Calculated properties

- SSe3Te2Zr3 in #156, (0001) in-plane biaxial strain of +2.4%: r²SCAN+D3(BJ) relative change in the (0001) interplanar spacing -1.349 %
- Hf2S5SnTe in #156, (0001) in-plane biaxial strain of +1.5%: r²SCAN+D3(BJ) relative change in the (0001) interplanar spacing -0.794 %